Simulation summary

formula & system & method & remark & intensity-weighted mean harmonic frequency [cm⁻¹] \\
\hline
low-cristobalite SiO$_{2}$(101) (single-silanol coverage: 4.9 nm⁻²) & band of the Si-O stretch of OH bonded to Si (mixed with the motion of the slab's own bonds; bend of OH bonded to Si; 2 modes per cell) at the reacting site before the step O-SiMe3* + ZnEt2 → O-ZnEt* + SiMe3Et (earlier: SiMe3(NMe2) binds at O-H and loses NMe2 as HNMe2), A$_{cell}$ = 1.6 nm² & DFT (PBEsol) & such values missed their lab check in r2SCAN+rVV10 & 954 \\